Computed values

Formula; Symmetry; Case; Functional; Result
Ge1 O6 Sb1 Sc1; #102; -; r2SCAN meta-GGA; E_form -2.27 eV per atom
Ac1 B2 Ir2; #180; (10-11)-oriented surface; DFT (PBE); specific surface energy 1.29 J m⁻²
Pt3Co/Ir(111) (ε = +2%); -; -; RPBE with the computational hydrogen electrode; "oxygen reduction overvoltage 0.891 V; hydrogen evolution reaction (HER) overpotential 0.09 V"
B2 Ni7 Y3; #166; -; r2SCAN meta-GGA; volume per atom 13.1 A^3/atom
Bi1 Ca2 Na3 O6; #70; -; r2SCAN+rVV10; E_form -2.17 eV per atom
threefold-coordinated F adjacent to Sn in 5 nm HfO2 on 2.6 nm SiO2; -; -; r2SCAN (Freysoldt); "E_B 0.0293 eV; memory window ΔV_th 4.02 V; log₁₀(retention time/s) 1.70; log10 of the erase time in seconds -3.53"
Rh3P2; P-4m2; (111) surface; r2SCAN meta-GGA; E_vac − E_F 4.87 eV
Pt5Si; I4/mcm; -; r2SCAN meta-GGA; net magnetization 0.00 μB/atom